Simulation summary

compound	symmetry	theory	unscreened Drude plasma energy [eV]	lowest principal unscreened plasma frequency [eV]	lowest bulk plasmon energy [eV]	plasmonic figure of merit −ε′/ε″ at 633 nm	solar energy absorption of an opaque layer [%]	visible light transmission (VLT) through a 10 nm film [%]
hexagonal La3Cu2In3	No. 189	DFT-r2SCAN	3.18	2.48	11.98	0.35	39	27